Calculated properties

With GGA-PBEsol, we obtain for polar orthorhombic (Pca21) HfO2 with La on 6.25% of the cation sites and F on 3.12% of the anion sites (stress-free, one quasi-random Hf30La2O62F2 cell, uniform polarization reversal with oxygen crossing the cation planes, through Pbcm) (remark: not checked against measurements) a switching barrier E_b of 165.6 meV per formula unit, a ΔE(reversed − initial), same dopant site occupancy of 6.2 meV per formula unit and a P_s along c (ΔP/2) of 67.4 μC/cm2.
With LAK on r2SCAN geometries, we obtain for antimony-doped P6₃mc ZnO with 1.39% substitution on the zinc sublattice (5.9×10²⁰ dopant atoms/cm³) (without spin-orbit coupling, r2SCAN cell size and shape kept as before doping, periodically spaced neutral dopants, local point group 3m) (remark: not checked against measurements; another form is close in energy, and other methods may prefer it) an E_F relative to the CB edge (undoped host, equal number of excess electrons, jellium countercharge) of 0.836 eV.